Calculated properties

NbAs [I41md] / DFT-r2SCAN (remark: not checked against measurements) / bulk ballistic conductance per unit area along [100] at 300 K: 0.0505 ×10¹⁵ S/m²
cobalt disilicide (CoSi₂) [Fm3̄m, #225] / DFT-r2SCAN (remark: not checked against measurements) / bulk ballistic conductance per unit area along [101̄] at 300 K: 0.799 ×10¹⁵ S/m²
TiSi2 [Cmcm] / RPBE on rescaled r2SCAN geometries (remark: not checked against measurements) / bulk ballistic conductance per unit area along [11̄0] at 300 K: 0.238 ×10¹⁵ S/m²
tantalum disilicide (TaSi₂) [P6₂22, #180] / DFT-r2SCAN (remark: not checked against measurements) / bulk ballistic conductance per unit area along [21̄1̄0] at 300 K: 0.373 ×10¹⁵ S/m²
Pd2Si [P-62m] / RPBE on rescaled r2SCAN geometries (remark: not checked against measurements) / bulk ballistic conductance per unit area along [112̄0] at 300 K: 0.359 ×10¹⁵ S/m²
WSi2 [I4/mmm] / DFT-r2SCAN (remark: not checked against measurements) / bulk ballistic conductance per unit area along [010] at 300 K: 0.129 ×10¹⁵ S/m²
Mo [Im-3m] / DFT-r2SCAN (remark: not checked against measurements) / bulk ballistic conductance per unit area along [011] at 300 K: 1.15 ×10¹⁵ S/m²
iridium (Ir) [Fm3̄m, #225] / RPBE on rescaled r2SCAN geometries (remark: not checked against measurements) / bulk ballistic conductance per unit area along [110] at 300 K: 1.99 ×10¹⁵ S/m²
titanium trialuminide (Al₃Ti) [I4/mmm, #139], Al3Ti-type structure / RPBE on rescaled r2SCAN geometries (remark: not checked against measurements) / bulk ballistic conductance per unit area along [11̄0] at 300 K: 0.479 ×10¹⁵ S/m²
niobium phosphide (NbP) [I4₁md, #109] / DFT-r2SCAN (remark: not checked against measurements) / bulk ballistic conductance per unit area along [001] at 300 K: 0.0253 ×10¹⁵ S/m²
iridium monosilicide (IrSi) [Pnma, #62] / RPBE on rescaled r2SCAN geometries (remark: not checked against measurements) / bulk ballistic conductance per unit area along [100] at 300 K: 0.197 ×10¹⁵ S/m²
tungsten (W) [Im3̄m, #229] / DFT-r2SCAN (remark: not checked against measurements) / bulk ballistic conductance per unit area along [100] at 300 K: 0.875 ×10¹⁵ S/m²
CoSi [P213] / PBEsol on rescaled r2SCAN geometries (remark: not checked against measurements) / bulk ballistic conductance per unit area along [100] at 300 K: 0.0757 ×10¹⁵ S/m²
nickel disilicide (NiSi₂) [Fm3̄m, #225] / PBEsol on rescaled r2SCAN geometries (remark: not checked against measurements) / bulk ballistic conductance per unit area along [12̄1] at 300 K: 0.608 ×10¹⁵ S/m²
rhodium aluminide (RhAl) [Pm3̄m, #221] / DFT-r2SCAN (remark: not checked against measurements) / bulk ballistic conductance per unit area along [100] at 300 K: 0.469 ×10¹⁵ S/m²
molybdenum phosphide (MoP) [P6̄m2, #187] / PBEsol + non-self-consistent spin-orbit coupling on rescaled r2SCAN geometries (remark: not checked against measurements) / bulk ballistic conductance per unit area along [12̄10] at 300 K: 0.627 ×10¹⁵ S/m²